DFT results

MgHf2Ni2(100) slab [P4/mbm, #127], d_slab = 3.6 Å
functional: r²SCAN+rVV10
E_vac − E_F: 3.6 eV

SmOBr [P4/nmm], (100) surface, 3.9 Å film
functional: PBEsol+SOC
magnetization M: 1.7 μB per atom

Nb2SC MAX phase
functional: LDA
electronic DOS in a window of about ±0.4 eV centered on the Fermi energy: 0.452 states/eV per atom

V3Mo [Cmcm]
functional: GGA-PBEsol
compression modulus: 218 GPa

Sc4Ir2Au [R-3m], Zn substituting for Au, 1 in 4
functional: r²SCAN
energy of substitution: 0.9 eV

Fr2AlSb2 [C2/c], neutral Al-on-Sb antisite, 30-atom cell
functional: GGA-PBEsol
remark: doubtful: it relaxed to a cell whose proportions differ from the given one's by over 8%
electronic DOS in a window of about ±0.4 eV centered on the Fermi energy: 0.557 states/eV per atom

Mn6Fe5Ge [Cmmm, #65]
functional: PET-OMat-S (machine-learned potential)
E_form: 0.0 eV per atom

Hf2AsP [R3m, #160]
functional: r²SCAN
cell volume per atom: 19 Å³ per atom

CaPdAuGa2(100) slab [P4/nmm, #129], d_slab = 6.3 Å
functional: r²SCAN
calculated VBM–CBM gap: 0.0 eV

Ca5Ag4Zn(101) slab [P4/mmm, #123], d_slab = 14.3 Å
functional: r²SCAN
mean NN distance: 3.079 Å
separation of the film's two opposite outermost atomic planes: 13.74 Å
separation of the closest pair of atoms: 2.934 Å

YSc2Hf3N6(010) slab [C2/m, #12], d_slab = 14.4 Å
functional: r²SCAN
mean NN distance: 2.189 Å
separation of the film's two opposite outermost atomic planes: 12.79 Å
separation of the closest pair of atoms: 2.100 Å

Ti2WP2 [P4/mbm, #127]
functional: LDA
cell volume per atom: 14 Å³ per atom

BaPdNiO4 [Imma, #74], La_Ba, 1-in-4 replacement
functional: GGA-PBEsol
remark: doubtful: the moment doesn't fit the electron count, so bands are partly filled on this k-mesh
M_tot per cell: 8.556 μ_B
max. atomic spin moment m_s: 1.397 μ_B

W2GeSi3(010) slab [Immm, #71], d_slab = 11.9 Å
functional: MGGAC
E_vac − E_F: 4.7 eV

NaBa2RuO6, thin (110)-oriented layer, approx. thickness 12 Å, C instead of the outermost O
functional: GGA-PBEsol
magnetization M: 0.2 μB per atom

Hf3Ti2S4Se6 [Cm, #8], 2D slab, 1 monolayer
functional: HSE06+D3(BJ)
ionization potential: 6.0 eV